First-principles data

BN in F-43m, B on N's site, charge -1, spin 1/2, about C3v symmetry, nucleus: B with 3 N at 1.57 to 1.59 Å and 1 B at 1.60 Å, 1.6 Å from the atom with the most spin, mean of 3 alike / hybrid DFT (HSE06) / quadrupole coupling eQVzz/h of ¹¹B: -2.64 MHz / field-gradient asymmetry η: 0.11 / net spin on the atom (in its Voronoi cell): 0.025 electrons / net s spin on the atom (in its PAW sphere): 0.002 electrons / net p spin on the atom (in its PAW sphere): 0.010 electrons